Computed values

Formula  Space group  Case  Functional  Remark  Spring constant along the Si–As axis for each of the 3 nearest As atoms [eV/Å²]  Si–As stretching force constant for the 4th nearest As atom [eV/Å²]  Spring constant along the Si–In axis for each of the 6 nearest In atoms [eV/Å²]
zinc-blende InAs  F-43m  Si(i), charge state +2  r²SCAN  the host's gap nearly or wholly closes in this functional  1.7  1.7  1.7